First-principles data

Calculations on V_O with added H near the a-SiO2/a-InGaZnO4 interface (distance from interface 2 into the amorphous InGaZnO4: 0.7 Å) with hybrid DFT (HSE06) (remark: one site in one model; not checked against measurements) yield a H binding energy at fixed charge state q = +1 (free-atom reference, positive = bound) of 3.06 eV. Calculations on a V_C-Mg_Si pair in 4H-SiC in P6_3mc (4H polytype, charge -1, spin 1/2, on the hexagonal site of C and the quasi-cubic site of Si, about Cs symmetry, nucleus: Mg with 3 C at 2.09 to 2.12 Å, part of the defect, 3.0 Å from the atom with the most spin) with r2SCAN on HSE06 geometries (remark: the isotropic part lacks core polarization) yield an isotropic HFCC of magnesium-25 of 1.46 MHz and an anisotropic ²⁵Mg hyperfine coupling constant b (A∥ = a + 2b) of -0.34 MHz. Calculations on Si_Hf in HfSiO4 in I4_1/amd (charge -1, spin 1/2, about C1 symmetry, nucleus: O with 1 Si at 1.59 Å and 1 Hf at 2.08 Å, 2.7 Å from the atom with the most spin) with hybrid DFT (HSE06) yield a spin-up minus spin-down p occupation in the atom's PAW sphere of 0.024 electrons. Calculations on NF3 adsorbed on TiN(111), with a full layer of O in the places of the next N (coverage 1.08 per nm², intact) with rev-vdW-DF2 (remark: not checked against measurements; an idealized termination; at best metastable, as a reacted form is lower in r2SCAN+rVV10) yield a ΔE_ads (negative means binding) of -0.16 eV. With optB88-vdW//rev-vdW-DF2, we obtain for Si2H6(ads) on F-precovered Ir(111) with an F areal density of 7.8 × 10^14 cm⁻² (1.03 nm² of surface per periodic cell) (remark: the same calculation in rev-vdW-DF2 missed its lab check on clean surfaces; an adsorbed state may be short-lived; only a state on top of the layer, and a chemisorbed one may have been missed; it may split as it lands) a binding energy to the surface (negative if bound) of -0.38 eV. Calculations on an interstitial Co impurity in hydrogenated silicon nitride dielectric (amorphous SiN:H, [H] = 20 at.%) (q = +1, mean over supercells) with DFT (r2SCAN) (remark: the glass is a bond-switching model) yield a Bader charge of cobalt (Co) at the saddle point of the diffusion hop of 0.69 e, a M_tot (migration transition state) of 2 Bohr magnetons, a distance between Co and the closest neighboring atom in the activated state of migration of 1.89 Å and a glass strain energy at the top of the migration barrier of 0.83 eV. With hybrid DFT (HSE06), we obtain for Sb_N in β-Si3N4 (charge -3, spin 1/2, on the N site with 3 Si at a mean 1.74 Å, about C1 symmetry, nucleus: N with 3 Si at 1.71 to 1.82 Å, 4.61 Å from the atom with the most spin) (remark: this charge is never the stable one) an isotropic hyperfine parameter A_iso of ¹⁴N of 11.3 MHz, a ¹⁴N anisotropic hyperfine constant b (A∥ = a + 2b) of 1.17 MHz, a CQ(¹⁴N) of -2.32 MHz, a ηQ of 0.29, an atomic spin population (Voronoi partitioning) of 0.029 electrons and a s-projected spin magnetization within the atom's PAW sphere of 0.004 electrons. With DFT (LDA), we obtain for Al-doped rutile TiO2 with 2 Al replacing Ti and 1 O vacancy per 16 formula units (film orientation: (110), strain: 50% of that for lattice match to MoO2, configuration: lowest-energy found, space group: Cm, axes: ideal rutile (a ≤ b)) (remark: not checked against measurements; the rutile cell can't hold a distortion that may lower it; for one orientation of the dopants; the cell is polar, so this may be a frozen ferroelectric's response; undoped rutile TiO2 comes out much too soft; includes local shifts around the defects) an ionic polarisation using formal charges of 8.1 μC/cm². Calculations on a neutral Si atom interacting with a neutral Ni atom in vacuum (lowest state found, impact parameter b = 0, vs. Ecm) with scalar-relativistic CCSD(T) (remark: not checked against measurements) yield a distance of closest approach r0 at E = 3000 eV of 0.3039 Å. Calculations on interstitial C in the subsurface of Si-terminated tetragonal WSi2(112) (1.2 carbon atoms per nm², in the most stable of the sites lying up to 2.15 Å under the surface) with RPBE on rescaled rev-vdW-DF2 geometries (remark: the same calculation in rev-vdW-DF2 missed its lab check on pure metals) yield a C absorption energy relative to CH4(g) − 2 H2(g) (negative if exothermic) of 3.32 eV and an energy relative to the adsorbed state C* of 0.88 eV. With hybrid DFT (HSE06), we obtain for Sb on Te's site in ZnTe in F-43m (with the pure elements as reservoirs) (remark: not converged with the cell's size; not checked against measurements) a formation energy in the 0 charge state with the Fermi level at the valence band maximum of 1.90 eV. Calculations on Al on Hf's site next to a vacancy of O in monoclinic HfO2 in P21/c (charge 0, spin 1/2, on the O site with 3 Hf at a mean 2.08 Å, about C1 symmetry, nucleus: Al with 5 O at 1.84 to 2.05 Å, part of the defect, 4.31 Å from the atom with the most spin) with hybrid DFT (HSE06) (remark: the isotropic part lacks core polarization) yield an a_iso(²⁷Al) of 36.0 MHz and an axial part b of the aluminum-27 hyperfine interaction (A∥ = A_iso + 2b) of 2.59 MHz. Calculations on thermal ALD of Mo on Mo(110) from Mo(PhMe)2, then (CH3)3CNH2 (doses: 10 Pa for 2 s then 100 Pa for 10 s, with 5 s purges) with a mean-field microkinetic model on rev-vdW-DF2 (worse than guessing on published processes) (remark: this model missed its lab check; the model has no sink for the precursor's carbon, so any that stays limits growth; no growth of Mo, with solid MoC favoured; that may be false, as this functional puts deposition too far uphill) yield a net Mo atom uptake per ALD cycle at 200 °C of 0.00 atoms/nm², a net Mo atom uptake per ALD cycle at 300 °C of 0.00 atoms/nm² and a net Mo atom uptake per ALD cycle at 400 °C of 0.00 atoms/nm². Calculations on the reaction C6H6* → cyclo[CCHCHCHCHCH]* + H* on Al-terminated γ-TiAl(110) with r2SCAN+rVV10//rev-vdW-DF2 (remark: not checked against measurements; the slab's lower magnetic state isn't used) yield a surface reaction energy ΔE, each adsorbate in its own cell of 0.19 eV. With LAK + Boltzmann transport with a constant mean free path, we obtain for SrHgSn in P6_3mc (geometry optimized at the r²SCAN level) (remark: the same calculation in r2SCAN missed its lab check; its Fermi surface is small, so slight doping could change this greatly) a nH(295 K) from the magnitude of the mean Hall coefficient of 0.0863 ×10²² cm⁻³ and a 295 K Hall mobility per nm of MFP of 4.01 cm²/(V s). With DFT (r2SCAN), we obtain for an O atom (bonded to 1 In and 3 Zn; 2.84 Å from the defect) at interstitial H (charge -1; as a hydroxyl; nearest metals Zn at 2.5 Å, Ga at 2.7 Å, Zn at 2.7 Å, In at 2.8 Å and Zn at 2.8 Å) in amorphous InGaZnO4 (remark: such values missed their lab check; a learned potential made the glass; metals trap two of the electrons, and in HSE06 such forms are almost never as stable as charge +1; includes a lasting rearrangement of the glass) an oxygen-17 quadrupolar coupling C_Q of 1.18 MHz and an asymmetry parameter η of the electric field gradient tensor of 0.51. Calculations on the (10-11) surface of WAl5 in P6322 (outer planes as cut: Al/Al/Al/Al at depths of 0.0/0.3/0.6/0.9 Å, number 1 by rising energy of 2 such terminations, which differ deeper down) with rev-vdW-DF2 (remark: not checked against measurements) yield a work function of 4.5 eV. With r2SCAN + a Boltzmann size-effect model, we obtain for V2B3 in Cmcm (averaged over orientations, single crystal with fully diffuse surfaces) (remark: not checked against measurements; its bulk resistivity comes from a calculation that missed its lab check) a 295 K resistivity of a square nanowire, 5 nm × 5 nm cross-section of 34.6 micro-ohm cm, a 295 K resistivity of a square nanowire, 10 nm × 10 nm cross-section of 23.7 micro-ohm cm, a 295 K resistivity of a square nanowire, 20 nm × 20 nm cross-section of 18.3 micro-ohm cm and a 295 K resistivity of a square nanowire, 50 nm × 50 nm cross-section of 15.1 micro-ohm cm. Calculations on AlMe3 adsorbed on bare amorphous Al2O3 (molecular adsorption, coverage 0.90 nm⁻²) with r2SCAN+rVV10 (remark: one small patch, and a learned potential made the glass; at best metastable, as a reacted form is lower in r2SCAN+rVV10) yield an adsorption-induced deformation energy of the surface of 0.80 eV, a ΔE_def of the adsorbate of 1.46 eV, a ΔE_int of the deformed adsorbate and slab of -4.87 eV and a nonlocal correlation contribution to the adsorption energy (dispersion) of -0.26 eV. With transition-state theory on optB88-vdW//r2SCAN+rVV10, we obtain for the reaction BuSH → SBu* + H* (by S-H scission, opening one of the surface's Si-O bonds; BuSH = butanethiol) on α-cristobalite SiO2(101) slab terminated with NH2 at 4.9 groups/nm² (supercell area 1.63 nm², p_gas = 10 Pa) (remark: r2SCAN+rVV10 missed its lab check on sticking probabilities; the slab has a lower form; the surface is metastable, as it has a lower form; with estimated vibrations) a log10(k/s⁻¹) from the adsorbed state at 250 °C of -8.6. With dielectric-dependent range-separated hybrid r2SCAN, we obtain for a vanadium-substituted Se site in free-standing monolayer 2H-WSe2 a stable charge state at midgap Fermi level of 0.00 e, a stable charge state, max. of 1 e and a lowest stable charge state of -1 e. Calculations on the intermediate in the aqueous oxidation of the Ge-H bond of Ge(OH)3-H by HO2⁻ (3 further explicit waters, etchant at 1 mol/L, multistep oxidation; at this point: adduct) with ωB97M-V/SMD//B3LYP-D4 yield a Wiberg bond index (WBI) for the Ge-H bond to the departing group of 0.84, a partial charge on the central Ge from IAO population analysis of 1.44 e and a net atomic charge of the leaving H from IAO population analysis of -0.16 e. With ωB97M-V/SMD//B3LYP-D4, we obtain for the aqueous cleavage of the Sn-O bond of Sn(OH)3-OSn(OH)3 (a cluster model of SnO2) by H2PO4⁻ (3 further explicit waters, etchant at 1 mol/L, a path on which the metal first binds the new group) (remark: this method missed its lab check; includes the metal's uptake of water; the metal may hold too few waters; forms with a further bridge, which can be much lower, were left out) a relative Gibbs energy of the pre-reactive complex (25 °C, separated reactants as zero) of -52.4 kJ mol⁻¹, a free energy of the Sn–O bond-forming transition state TS1 relative to the isolated reactants at 25 °C of -48.3 kJ mol⁻¹, a G_rel of the intermediate after coordination of a new non-water ligand to the metal and before bond cleavage (25 °C, reference: separated reactants) of -102.9 kJ mol⁻¹, a Gibbs free energy of TS2 (Sn–O bond cleavage) relative to the separated reactants at 25 °C of -62.4 kJ mol⁻¹ and a ΔG of the product complex vs. separated reactants (25 °C) of -69.9 kJ mol⁻¹. With ωB97M-V//ωB97X-D3(BJ), we obtain for the gas-phase dissociation ScCl⁻ → Sc + Cl⁻ (remark: not checked against measurements) an energy change on dissociation at 0 K of 2.03 eV. Calculations on LuNi2Si2 in I4/mmm (geometry optimized at the r²SCAN level) with r2SCAN with spin–orbit coupling + Boltzmann transport with a constant mean free path (remark: the same calculation in r2SCAN missed its lab check) yield a nH(295 K) from the magnitude of the mean Hall coefficient of 42.4 ×10²² cm⁻³ and a 295 K Hall mobility per nm of MFP of 0.151 cm²/(V s). Calculations on interstitial K in h-BN in P63/mmc with r2SCAN+rVV10 yield a net atomic charge of K from Bader analysis, defect charge state +1 of 0.79 e. With HSE06 on r2SCAN geometries, we obtain for an O atom (bonded to 2 In and 1 Ga; 3.24 Å from the defect) at an O vacancy holding one H (charge +1; as H on metal; the missing O was bonded to 2 In and 1 Ga; nearest metals Ga at 1.7 Å, In at 2.1 Å, In at 3.3 Å, In at 3.5 Å and Ga at 3.6 Å) in amorphous In-Ga-Zn oxide (In:Ga:Zn = 2:3:1) (remark: such values missed their lab check; a learned potential made the glass) an oxygen-17 quadrupolar coupling C_Q of 4.71 MHz. Calculations on a freestanding [100]-oriented nanowire, 0.87 nm in diameter, of Au in Fm-3m (14 atoms per unit cell, T = 300 K, transport along the wire axis) with DFT (r2SCAN) (remark: not checked against measurements; partly reconstructed from the ideal cut) yield a ballistic conductance at E − EF = -0.2 eV of 6.95 G₀, a ballistic conductance at E − EF = -0.1 eV of 7.88 G₀, a ballistic conductance at E − EF = +0.1 eV of 7.60 G₀ and a ballistic conductance at E − EF = +0.2 eV of 3.99 G₀. With optB88-vdW//rev-vdW-DF2, we obtain for the reaction CH3CH2CH3* → CH3CH2CH2* + H* on Ru(10-15) (remark: not checked against measurements) a surface reaction energy ΔE, each adsorbate in its own cell of -0.26 eV. Calculations on a neutral O atom interacting with a neutral Tc atom in vacuum (zero of energy at infinitely separated atoms, lowest electronic state obtained) with scalar-relativistic r2SCAN (remark: not checked against measurements) yield an interatomic potential at 0.15 Å of 11253.1 eV, an interatomic potential at 0.2 Å of 6600.6 eV, an interatomic potential at 0.25 Å of 4135.9 eV, an interatomic potential at 0.3 Å of 2697.7 eV, an interatomic potential at 0.35 Å of 1830.5 eV and an interatomic potential at 0.4 Å of 1289.7 eV. Calculations on an O atom (bonded to 3 In and 1 Zn; 3.09 Å from the defect) at an O vacancy (charge 0; the missing O was bonded to 3 In and 1 Zn; nearest metals Zn at 1.9 Å, In at 2.1 Å, In at 2.2 Å, In at 2.7 Å and Zn at 3.3 Å) in In-Zn-O in the amorphous phase (In:Zn at. ratio 1:1) with DFT (r2SCAN) (remark: such values missed their lab check; a learned potential made the glass; the structure isn't a minimum in HSE06; it may ionize in a larger cell) yield an oxygen-17 quadrupolar coupling C_Q of 3.66 MHz and an asymmetry parameter η of the electric field gradient tensor of 0.71. With r2SCAN+rVV10, we obtain for lutetium-doped wurtzite AlN (33.3% of cation sites) ((0001) layer biaxially strained by +3%, one Al32Lu16N48 quasirandom cell, no configurational averaging) (remark: this method missed its lab check) an ε∞,⊥ of 5.06 and a high-frequency dielectric constant parallel to the c axis of 5.28.